crystalline TaN on amorphous ZrO2 with 4.5 O/nm² between them was studied in r2SCAN with HSE06 band edges (remark: a learned potential made the glass; doubtful), where its hole Schottky barrier equals 3.131 eV.
Al3Y deposited on a-SiO2 was studied in r2SCAN with HSE06 band edges (remark: a learned potential made the glass; doubtful), where its hole Schottky barrier equals 5.547 eV.